CaAgBi (space group Cmc21) was studied in r2SCAN meta-GGA, where its cell length a equals 4.849 Å, its b-axis length equals 8.406 Å and its unit-cell parameter c equals 7.835 Å.

Within HSE06 hybrid DFT, Se at the Mg position (Se(Mg)) (site 2 of 2) in Mg3V2O8 (space group Cmce) (site fraction 1/6) is found to have a cell length a of 6.045 Å, a b-axis length of 11.55 Å, a unit-cell parameter c of 8.632 Å, an average of the 6 shortest interatomic distances from the doping site of 2.349 Å and a ΔV_atom/V_atom of 5.244 %.

Li at the Cu position (Li(Cu)) (site 1 of 3) in CoCu5Sn6 (space group R-3) (site fraction 1/20) was studied in r2SCAN meta-GGA, where its cell length a equals 7.080 Å, its unit-cell parameter c equals 15.16 Å, its average of the 8 shortest interatomic distances from the doping site equals 2.686 Å and its ΔV_atom/V_atom equals 0.395 %.

ZrAg5 (space group P4/mmm) was studied in r2SCAN meta-GGA, where its cell length a equals 2.985 Å and its unit-cell parameter c equals 12.19 Å.